Simulation summary

Q: What does r2SCAN give for a Se-for-F substitution in rutile magnesium fluoride in #136?
A: The Bader charge of the Se atom (defect charge -1) is -1.51 e.

Task: estimate the DD-PBE0 on HSE06 geometries result for a defect pair of a Cl-for-O substitution and a Li-for-Ga substitution in monoclinic gallium(III) oxide (charge 0, spin 1/2, on the Ga site with 4 O at a mean 1.84 Å and the O site with 3 Ga at a mean 1.91 Å, about C1 symmetry, nucleus: Ga with 4 O at 1.83 to 1.86 Å, 3.28 Å from the atom with the most spin).
Answer: net spin on the atom (in its Voronoi cell) -0.002 electrons

Task: estimate the DD-PBE0 on HSE06 geometries result for a defect pair of a substitutional S atom and a substitutional Si atom in cubic diamond (carbon) (charge -1, spin 1/2, about Cs symmetry, nucleus: C with 4 C at 1.53 to 1.59 Å, 4.55 Å from the atom with the most spin).
Answer: isotropic ¹³C hyperfine coupling a 55.7 MHz, axial ¹³C hyperfine coupling b (A∥ = a + 2b) -0.31 MHz and net spin on the atom (in its Voronoi cell) 0.017 electrons

Q: What does HSE06 ΔSCF on r2SCAN geometries give for a defect pair of a F-for-O substitution and a Mg-for-Ti substitution in rutile titanium dioxide in #136 (charge -1, atom: F with 1 Mg at 2.01 Å, 2 Ti at 2.09 to 2.11 Å and 1 O at 2.59 Å, part of the defect) (remark: such values missed their lab check, which had only other elements)?
A: The core-level F 1s binding-energy shift (relative to F on O's site at charge +1) is -0.12 eV.

Task: estimate the RPBE-D3//r2SCAN+rVV10 result for SiMe2Cl2 adsorbed on bare monoclinic ZrO2(-111) (undissociated, 0.75 molecules/nm²) (remark: not checked against measurements; at best metastable, as a reacted form is lower in r2SCAN+rVV10).
Answer: adsorption energy (negative if bound) -0.63 eV

Q: What does HSE06 on r2SCAN geometries give for an extra Rh atom in phosphosilicate glass with one P to eight Si (mean over cells' lowest sites) (remark: not checked against measurements; the glass is a bond-switching model)?
A: The transition level above valence band (+2/+1) is 1.64 eV, the transition level above valence band (+1/0) is 4.00 eV and the transition level above valence band (0/-1) is 4.84 eV.

Q: What does LAK on r2SCAN geometries give for an O atom (bonded to 1 In and 3 Zn at 1.93 to 2.21 Å) in amorphous In-Zn oxide (In:Zn = 1:2) (defect-free, quenched sample 5) (remark: such values missed their lab check; a learned potential made the glass; the sign means little, as η is near 1)?
A: The quadrupole coupling C_Q of ¹⁷O is -2.02 MHz.

Task: estimate the LAK on r2SCAN geometries result for an O atom (bonded to 1 In and 2 Ga at 1.85 to 2.20 Å) in amorphous In-Ga-Zn oxide (In:Ga:Zn = 2:3:1) (defect-free, quenched sample 4) (remark: such values missed their lab check; a learned potential made the glass).
Answer: quadrupole coupling C_Q of ¹⁷O -4.53 MHz

Q: What does DLPNO-CCSD(T)/CBS//B3LYP-D4 plus ωB97M-V/SMD solvation give for aqueous In-P scission with HF as the etching species (In(OH)₂(H₂O)-PH₂ cluster for InP) (2 additional explicit waters, etchant concentration 1 mol/L, via initial coordination of the entering group to the metal) (remark: this method missed its lab check; includes the metal's uptake of water; the metal may hold too few waters)?
A: The Gibbs energy of the product complex relative to the separated reactants (25 °C) is 6.8 kJ/mol.

Task: estimate the LDA result for the polar Pca2₁ phase of Hf₀.₅Zr₀.₅O₂ with 12.5 cat.% Eu and compensating vacancies on 3.12% of O sites (fully relaxed, one Hf₁₄Zr₁₄Eu₄O₆₂ special quasirandom structure (SQS), single-domain, x_1 along the long axis and x_3 along P, with P referenced to fluorite) (remark: not checked against measurements).
Answer: piezoelectric constant d33 -2.3 pm/V, piezoelectric constant d31 2.9 pm/V, piezoelectric constant d32 -3.3 pm/V, piezoelectric constant d15 4.3 pm/V, piezoelectric constant d24 13.1 pm/V and piezoelectric constant d33,f of a clamped film (along c) -2.49 pm/V

Task: estimate the RPBE on rescaled r2SCAN geometries result for decohesion at a (101̄0) layer of copper atoms substituting for tantalum in tantalum nitride in #187 (WC structure type, 2.95 Cu/nm² = 1 per 4 primitive 2D cells, no net cell charge, interplanar spacing at the cut 1.70 Å, terminations N and Ta on the two faces) (remark: not checked against measurements; may be of another magnetic state).
Answer: change in the rigid work of separation per Cu atom (from the pure crystal's) -3.61 eV, peak traction (in rigid separation, estimated at r2SCAN's peak opening) 37.5 GPa and relative change in the peak traction (from the pure crystal's, estimated at r2SCAN's peak opening) -32.2 %

Task: estimate the r2SCAN result for an In atom (with a share of the trapped electrons; neighbours O at 2.04, 2.13, 2.16 and 2.38 Å; nearest metal In at 2.83 Å; 2.45 Å from the defect) at interstitial H (charge -1; as a hydroxyl; nearest metals In at 2.4 Å, Zn at 2.5 Å, In at 2.7 Å, In at 2.9 Å and In at 2.9 Å) in amorphous ternary oxide containing indium and zinc in a mole ratio of 5 to 1 (remark: not checked against measurements; a learned potential made the glass; it may ionize in a larger cell; metals trap two of the electrons, and in HSE06 such forms are almost never as stable as charge +1; without the cell's charged background, about 0.2 eV higher per unit of positive charge; with the core hole its sign may differ).
Answer: initial-state In 1s binding-energy shift (relative to its element's mean in the defect-free film) 0.08 eV and initial-state In 1s binding-energy shift (relative to the same atom without the defect) 0.14 eV

Task: estimate the HISS result for O_i near the SiO₂/GaN interface, both polar faces of GaN (5.1 Å into the GaN from interface 2, the N face, (000-1), of GaN against SiO2, bonded to 4 Ga at charge +2, bonded to 3 Ga at charge -2, Fermi level at the VBM of GaN, against O2 molecules) (remark: one site in one model; not checked against measurements).
Answer: formation energy (charge 0) 1.67 eV, formation energy (charge -1) 5.60 eV and formation energy (charge -2) 8.30 eV

Task: estimate the r2SCAN+rVV10 result for a surface Ta atom (bonded to H and 10 Ta; level with the adsorbate-free surface's top heavy atom; one of 2 alike) beside the adsorbed product of the step NH3 → NH2* + H* (NH3 dissociates at a bond to H) on bare Ta(110) (coverage 0.81 per nm²) (remark: the product may have lower forms).
Answer: bond length Ta-H 2.01 Å, shortest bond length Ta-Ta 2.76 Å and longest bond length Ta-Ta 3.32 Å

Task: estimate the rev-vdW-DF2 result for CH2OH adsorbed on Mo(321) precovered with 9.0 CO per nm² (1.11 nm² cell) (remark: this method missed its lab check on clean surfaces; the layer rearranges into a higher form than its reference, and a lower one may exist; the layer has a lower arrangement that the search missed; the search may have missed a lower arrangement of the layer).
Answer: formation energy (against CH4(g), H2O(g) and H2(g)) 0.61 eV and change in adsorption energy from the clean surface (positive if weaker) 0.31 eV

Q: What does ωB97X-D3(BJ) give for the gas-phase reaction MoH2Cp2 + Si(NH2)4 → MoH(NHSi(NH2)3)Cp2 + H2 (second reactant: a molecular model of an amino group; surface modeled: silicon nitride)?
A: The reaction entropy at 298 K and 1 bar is -44.1 J/(mol K) and the zero-point contribution to the reaction enthalpy is -18.4 kJ/mol.

Task: estimate the r2SCAN result for an additional zinc atom in the amorphous Nb₂O₅ matrix (in charge state +2, E_F = (E_VBM + E_CBM)/2, averaged over the most favourable site per cell) (remark: not checked against measurements; a learned potential made the glass).
Answer: solution energy (against bulk Zn) -2.63 eV and solution energy (against a free Zn atom) -4.10 eV

Task: estimate the r2SCAN ΔSCF on r2SCAN+rVV10 geometries result for an O atom (bonded to O, and to O of the surface) of intact adsorbed O3 on clean (001)-oriented monoclinic HfO₂ surface (coverage 0.95 × 10¹⁴ cm⁻²) (remark: not checked against measurements; the surface is metastable, as it has a lower form; at best metastable, as a reacted form is lower; a bond of the surface opens).
Answer: initial-state part of the O 1s shift (relative to O bonded to O in gaseous O3) 1.42 eV

Q: What does r2SCAN on r2SCAN+rVV10 geometries give for intact adsorbed octafluorocyclobutane on bare (0001) β-Si₃N₄ (coverage 0.67 × 10¹⁴ cm⁻²) (remark: the surface is metastable, as it has a lower form; at best metastable, as a reacted form is lower)?
A: The shift of the vacuum level by the adsorbate (relative to the adsorbate-free surface) is -0.47 eV.

Task: estimate the RPBE on r2SCAN+rVV10 geometries result for a shorted capacitor of polar (Pca21) Hf0.5Zr0.5O2 (111) between Rh(111) electrodes (6 cation planes thick, ordered alloy, fcc Rh strained to fit the film, abrupt single-domain model, polarization counted from cubic fluorite, with 1 O removed for each outermost cation at its top interface, at the top electrode) (remark: the same calculation in r2SCAN+rVV10 missed its lab check; includes any change in the interface's bonding).
Answer: change in the electron barrier on polarization switching (pointing away from the electrode minus toward it) 0.26 eV

Q: What does PBEsol on rescaled r2SCAN geometries give for a free-standing (100) nanofilm (thickness 0.69 nm) of niobium arsenide in #109 (slab of 4 atomic layers, ordered O adlayer (2.4 atoms/nm²) on the top surface, 300 K, transport along [001]) (remark: not checked against measurements; a slightly lower magnetic state may exist)?
A: The ballistic conductance per width (Fermi level shifted by -0.2 eV) is 1.13 G₀/nm, the ballistic conductance per width (Fermi level shifted by -0.1 eV) is 1.01 G₀/nm, the ballistic conductance per width (Fermi level shifted by +0.1 eV) is 1.45 G₀/nm and the ballistic conductance per width (Fermi level shifted by +0.2 eV) is 1.84 G₀/nm.

Task: estimate the rev-vdW-DF2 result for the reaction cyclo[CH(CH3)CH2CH2CH2CH2]* → cyclo[C(CH3)CH2CH2CH2CH2]* + H* on Ir(100).
Answer: C-H distance in the transition state (breaking bond) 1.49 Å, magnitude of the transition state's imaginary frequency (rigid slab) 851 cm-1, net Bader charge on the adsorbate in the transition state 0.12 e and zero-point correction to the forward barrier -0.12 eV

Q: What does rev-vdW-DF2 give for CH₃CH(CH₂)OH* dissociation to CH₃C(CH₂)OH* + H* at the (111) surface of platinum (remark: not checked against measurements)?
A: The reaction energy (each species adsorbed separately) is -0.37 eV.

Task: estimate the HSE06 on r2SCAN geometries result for Fe substituting for Ga at the As-core vacancy-type Frank partial dislocation in gallium arsenide in #216 (b = 1/3⟨111⟩, ξ = ⟨110⟩, SF plane (111), best core geometry from the search, supercell length 16.0 Å per defect along the line) (remark: the same calculation in r2SCAN missed its lab check in Si).
Answer: binding energy to the dislocation (positive if they attract, charge 0) 0.79 eV